DFT results

Calculations on the 12 non-hydroxyl O atoms (those within 4 Å of the defect) at interstitial H (charge +1; as a hydroxyl; nearest metals Zn at 2.3 Å, Zn at 2.4 Å, Ga at 2.5 Å, Ga at 2.8 Å and In at 3.2 Å) in melt-quenched amorphous InGaZnO$_{4}$ (quench rate 270 K/ps) with DFT (r2SCAN) (remark: not checked against measurements; a learned potential made the glass; without the cell's charged background, about 0.2 eV higher per unit of positive charge) yield a mean initial-state O 1s binding-energy shift (relative to the same atoms without the defect) of 0.26 eV.